crystal; functional; remark; reaction energy for separately adsorbed reactants and products [eV]
reaction Al(CH3CH(CH2)CH3)3* → Al(CH3CH(CH2)CH3)2* + CH3CH(CH2)CH3* on Al-terminated RuAl(100); r²SCAN+rVV10//rev-vdW-DF2; this method puts whole depositions too far uphill; 0.11